Simulation summary

1. GaAlP2 (P3m1), at 2 GPa: r²SCAN volume per atom 19.9 Å3/atom
2. AsSbSeTe2, atomically thin sheet: HSE EA 4.21 eV
3. InGa5Sc2N8 (P-42m): GGA-PBE (remark: doubtful) harmonic average of the effective mass of holes over crystal directions 2.304 m₀
4. ordered Zr0.5Ti0.5N (No. 166): GGA-PBE N(E) within ~0.2 eV of E_F 0.408 states/eV per atom, Fermi-surface average of v_F 6.627 10⁵ m/s, energy difference ΔE with respect to the C2/m phase -1.63 meV/atom
5. fcc indium: PBE+SOC N(E) within ~0.2 eV of E_F 0.461 states/eV per atom, Fermi-surface average of v_F 14.09 10⁵ m/s
6. rubidium hexafluoroantimonate (RbSbF6) (No. 148), ε_biax = +2.4% in the (10-10) plane: GGA-PBEsol strain-induced change in total energy 0.319 meV/atom, average in-plane normal stress (+ tensile, − compressive) 0.608 GPa
7. anatase (titanium dioxide): GGA-PBE average electron effective mass 0.60 m₀; vs lab value: electron mass 1 m_e (anatase, approximate)
8. hexagonal boron nitride, ε_biax = +1% in the (0001) plane: rVV10 average electron effective mass 0.55 m₀
9. NiPtGeSi (No. 31): PET-OMat-S (machine-learned potential) volume per atom 14.6 Å3/atom
10. fcc platinum: DFT-LDA bulk modulus K 308 GPa; vs lab value: bulk modulus 278 GPa (compressibility)
11. InGaN2 (P3m1): vdW-DF-cx volume per atom 13.5 Å3/atom
12. beta-Si3N4 (P63/m), started as P63/m: GGA-PBE calculated electronic band gap 4.32 eV; vs lab value: Si3N4 (amorphous): band gap 5.0 eV (298 K)